Q: What does PBEsol give for Pca2_1 HfO₂:(La,Y) with 3.12% La and 3.12% Y on the cation sublattice and 1.56% charge-compensating V_O on the O sublattice (fully relaxed (zero stress), one Hf₃₀LaYO₆₃ SQS realization, single ferroelectric domain, Voigt axes 1 ∥ long lattice vector and 3 ∥ P counted from fluorite) (remark: not checked against measurements)?
A: The piezoelectric coefficient d33 is -2.4 pm/V, the piezoelectric coefficient d31 is -2.1 pm/V, the piezoelectric coefficient d32 is -2.5 pm/V, the piezoelectric coefficient d15 is -2.5 pm/V, the piezoelectric coefficient d24 is 7.1 pm/V and the clamped-film piezoelectric coefficient d33,f along c is -3.87 pm/V.

Task: estimate the PBEsol result for wurtzite ZnO with Na on 8.33% of the cation sites and B on 8.33% of the cation sites (stress-free, one quasi-random Zn40Na4B4O48 cell, single domain) (remark: the same calculation in r2SCAN+rVV10 missed its lab check).
Answer: piezoelectric coefficient d33 14.4 pm/V, piezoelectric coefficient d31 -6.7 pm/V, piezoelectric coefficient d15 -12.7 pm/V and clamped-film piezoelectric coefficient d33,f along c 7.65 pm/V

Task: estimate the LDA result for polar o-Hf₀.₅Zr₀.₅O₂ co-doped with cation-site Ta (12.5%) and anion-site N (6.25%) (fully relaxed (zero stress), one Hf₁₄Zr₁₄Ta₄O₆₀N₄ SQS realization, single ferroelectric domain, Voigt axes 1 ∥ long lattice vector and 3 ∥ P counted from fluorite) (remark: not checked against measurements).
Answer: piezoelectric coefficient d33 -2.0 pm/V, piezoelectric coefficient d31 -1.7 pm/V, piezoelectric coefficient d32 -2.1 pm/V, piezoelectric coefficient d15 -2.6 pm/V, piezoelectric coefficient d24 8.5 pm/V and clamped-film piezoelectric coefficient d33,f along c -3.34 pm/V

Q: What does r2SCAN give for polar o-ZrO₂ co-doped with cation-site Al (3.12%) and anion-site H (1.56%) (fully relaxed (zero stress), one Zr₃₁AlO₆₃H SQS realization, single ferroelectric domain, Voigt axes 1 ∥ long lattice vector and 3 ∥ P counted from fluorite) (remark: not checked against measurements)?
A: The piezoelectric coefficient d33 is -2.4 pm/V, the piezoelectric coefficient d31 is -4.2 pm/V, the piezoelectric coefficient d32 is -2.9 pm/V, the piezoelectric coefficient d15 is -4.3 pm/V, the piezoelectric coefficient d24 is 8.9 pm/V and the clamped-film piezoelectric coefficient d33,f along c is -4.44 pm/V.

Task: estimate the LDA result for polar orthorhombic (Pca21) Hf0.5Zr0.5O2 with La on 12.5% of the cation sites, Ti on 6.25% of the cation sites and compensating vacancies on 3.12% of the O sites (stress-free, one quasi-random Hf13Zr13La4Ti2O62 cell, single domain, axis 1 the long one and 3 along the polarization as counted from fluorite) (remark: not checked against measurements; the polar phase is strongly distorted; functionals disagree widely).
Answer: piezoelectric coefficient d33 -0.6 pm/V and clamped-film piezoelectric coefficient d33,f along c 0.45 pm/V

Task: estimate the PBEsol result for N,H-codoped polar orthorhombic HfO₂ (Pca2_1) with N on 3.12% and H on 3.12% of the anion sites (stress-free Hf₃₂O₆₀N₂H₂ cell, monodomain, 1 = long axis, 3 = polarization direction with fluorite as the nonpolar reference) (remark: not checked against measurements).
Answer: piezoelectric coefficient d33 -1.2 pm/V, piezoelectric coefficient d31 -2.4 pm/V, piezoelectric coefficient d32 -2.0 pm/V, piezoelectric coefficient d15 -2.5 pm/V, piezoelectric coefficient d24 7.0 pm/V and clamped-film piezoelectric coefficient d33,f along c -2.62 pm/V

Task: estimate the LDA result for polar orthorhombic (Pca21) Hf₀.₅Zr₀.₅O₂ with Zn on 6.25% of the cation sites and W on 6.25% of the cation sites (fully relaxed (zero stress), one Hf₁₄Zr₁₄Zn₂W₂O₆₄ SQS realization, single ferroelectric domain, Voigt axes 1 ∥ long lattice vector and 3 ∥ P counted from fluorite) (remark: not checked against measurements).
Answer: piezoelectric coefficient d33 -2.8 pm/V, piezoelectric coefficient d31 -2.7 pm/V, piezoelectric coefficient d32 -1.9 pm/V, piezoelectric coefficient d15 -2.3 pm/V, piezoelectric coefficient d24 9.0 pm/V and clamped-film piezoelectric coefficient d33,f along c -4.39 pm/V

Q: What does LDA give for polar orthorhombic (Pca21) HfO2 with Sc on 9.38% of the cation sites and V on 9.38% of the cation sites (stress-free, one quasi-random Hf26Sc3V3O64 cell, single domain, axis 1 the long one and 3 along the polarization as counted from fluorite) (remark: not checked against measurements; uncertain, as one strain is very soft; functionals disagree widely)?
A: The piezoelectric coefficient d33 is -2.3 pm/V.

Q: What does r2SCAN give for polar orthorhombic (Pca21) HfO₂ with Mg on 6.25% of the cation sites and W on 6.25% of the cation sites (fully relaxed (zero stress), one Hf₂₈Mg₂W₂O₆₄ SQS realization, single ferroelectric domain, Voigt axes 1 ∥ long lattice vector and 3 ∥ P counted from fluorite) (remark: not checked against measurements)?
A: The piezoelectric coefficient d33 is -1.8 pm/V, the piezoelectric coefficient d31 is -6.8 pm/V, the piezoelectric coefficient d32 is -1.3 pm/V, the piezoelectric coefficient d15 is -5.1 pm/V, the piezoelectric coefficient d24 is 6.8 pm/V and the clamped-film piezoelectric coefficient d33,f along c is -3.70 pm/V.

Q: What does r²SCAN+rVV10 give for polar orthorhombic (Pca21) Hf₀.₅Zr₀.₅O₂ with Si on 3.12% of the cation sites and Ce on 3.12% of the cation sites (fully relaxed (zero stress), one Hf₁₅Zr₁₅SiCeO₆₄ SQS realization, single ferroelectric domain, Voigt axes 1 ∥ long lattice vector and 3 ∥ P counted from fluorite) (remark: not checked against measurements)?
A: The piezoelectric coefficient d33 is -2.1 pm/V, the piezoelectric coefficient d31 is -2.2 pm/V, the piezoelectric coefficient d32 is -2.6 pm/V, the piezoelectric coefficient d15 is -1.6 pm/V, the piezoelectric coefficient d24 is 8.4 pm/V and the clamped-film piezoelectric coefficient d33,f along c is -3.74 pm/V.

Q: What does LDA give for polar o-ZrO₂ co-doped with cation-site Al (6.25%) and anion-site Cl (3.12%) (fully relaxed (zero stress), one Zr₃₀Al₂O₆₂Cl₂ SQS realization, single ferroelectric domain, Voigt axes 1 ∥ long lattice vector and 3 ∥ P counted from fluorite) (remark: not checked against measurements; uncertain, as one strain is very soft)?
A: The piezoelectric coefficient d33 is -3.6 pm/V, the piezoelectric coefficient d31 is -3.0 pm/V, the piezoelectric coefficient d32 is -3.7 pm/V, the piezoelectric coefficient d15 is -4.2 pm/V and the piezoelectric coefficient d24 is 8.3 pm/V.

Task: estimate the r²SCAN+rVV10 result for wurtzite-structure GaN containing 8.33 at.% lithium and 16.7 at.% titanium relative to total cations (single-domain, fully relaxed Ga₃₆Ti₈Li₄N₄₈ supercell, one special quasi-random structure) (remark: this method missed its lab check).
Answer: piezoelectric coefficient d33 4.9 pm/V, piezoelectric coefficient d31 -2.0 pm/V, piezoelectric coefficient d15 -2.6 pm/V and clamped-film piezoelectric coefficient d33,f along c 3.55 pm/V

Q: What does r2SCAN give for polar o-HfO₂ co-doped with cation-site La (12.5%) and anion-site F (6.25%) (fully relaxed (zero stress), one Hf₂₈La₄O₆₀F₄ SQS realization, single ferroelectric domain, Voigt axes 1 ∥ long lattice vector and 3 ∥ P counted from fluorite) (remark: not checked against measurements)?
A: The piezoelectric coefficient d33 is -0.9 pm/V, the piezoelectric coefficient d31 is -5.1 pm/V, the piezoelectric coefficient d32 is -1.2 pm/V, the piezoelectric coefficient d15 is -3.5 pm/V, the piezoelectric coefficient d24 is 6.9 pm/V and the clamped-film piezoelectric coefficient d33,f along c is -2.84 pm/V.

Task: estimate the r2SCAN result for Pca2_1 ZrO₂:(Y,Si) with 12.5% Y and 6.25% Si on the cation sublattice and 3.12% charge-compensating V_O on the O sublattice (fully relaxed (zero stress), one Zr₂₆Y₄Si₂O₆₂ SQS realization, single ferroelectric domain, Voigt axes 1 ∥ long lattice vector and 3 ∥ P counted from fluorite) (remark: not checked against measurements).
Answer: piezoelectric coefficient d33 -1.7 pm/V, piezoelectric coefficient d31 0.0 pm/V, piezoelectric coefficient d32 -2.2 pm/V, piezoelectric coefficient d15 1.8 pm/V, piezoelectric coefficient d24 15.0 pm/V and clamped-film piezoelectric coefficient d33,f along c -2.41 pm/V

Q: What does LDA give for polar o-ZrO₂ co-doped with cation-site Al (6.25%) and anion-site H (3.12%) (fully relaxed (zero stress), one Zr₃₀Al₂O₆₂H₂ SQS realization, single ferroelectric domain, Voigt axes 1 ∥ long lattice vector and 3 ∥ P counted from fluorite) (remark: not checked against measurements)?
A: The piezoelectric coefficient d33 is -4.9 pm/V, the piezoelectric coefficient d31 is -1.0 pm/V, the piezoelectric coefficient d32 is -3.2 pm/V, the piezoelectric coefficient d15 is -2.7 pm/V, the piezoelectric coefficient d24 is 9.5 pm/V and the clamped-film piezoelectric coefficient d33,f along c is -6.37 pm/V.